## α-cristobalite SiO2(101) with a single-silanol density of 4.9 nm⁻², band of the rock of CH3 bonded to N (mixed with the antisymmetric deformation of CH3 bonded to N; the highest in wavenumber of 3 such; 3 modes per cell) at the reacting site after the step Mg-O-H* + Hf(NMe2)4 → Mg-O-Hf(NMe2)3* + HNMe2 (earlier: MgCp2 binds at O-H and loses Cp as CpH, then H2O replaces the grafted group's Cp with OH, releasing CpH), 1.6 nm² cell
r²SCAN+rVV10 results
remark: not checked against measurements; the product may have lower forms
integrated IR absorption intensity per cell, polarised along the surface normal: 22 km/mol

## amorphous InGaZnO4 with a surface OH density of 6.9 nm⁻², band of the antisymmetric Si-Cl stretch of Cl bonded to Si (2 modes per cell) at the reacting site after the step O-Si(SiCl3)Cl2* + H2O → O-Si(SiCl3)Cl(OH)* + HCl (earlier: Si2Cl6 binds at O-H and loses Cl as HCl; SiCl3 = trichlorosilyl), 1.2 nm² cell
GGA-PBEsol results
remark: not checked against measurements; one small patch, and a learned potential made the glass; another conformer than in r2SCAN+rVV10; the product may have lower forms
integrated IR absorption intensity per cell, polarised along the surface normal: 7.5 km/mol

## β-Si3N4(0001) with 6.0 NH2 and 6.0 NH per nm², band of the wag of NH2 bonded to Hf and Si (mixed with the twist of NH2 bonded to Hf and Si; the highest in wavenumber of 3 such; one mode per cell) at the reacting site after the step N-H* + HfCl4 → N-HfCl3* + HCl, 1.5 nm² cell
r²SCAN+rVV10 results
remark: not checked against measurements; the product may have lower forms
integrated IR absorption intensity per cell, polarised along the surface normal: 33 km/mol